Computed values

crystal	symmetry	theory	states at the Fermi level [per eV per atom]
orthorhombic Zr5Rh2Al4	Pbam, #55	DFT (r2SCAN)	0.39